Computed values

* Ni12AlAgCu2 (P-1), -1.5% biaxial strain in the (010) plane: EAM (force field) volume 11.6 A^3/atom
* Ca2ZnAsSb (No. 36): PET-OMAD-S (machine-learned potential) formation energy from the elements -0.91 eV/atom